zircon-type YAsO₄ (space group No. 141) by strained cells' stresses (r²SCAN) -> longitudinal elastic constant c_l (input to AMSET) 217 GPa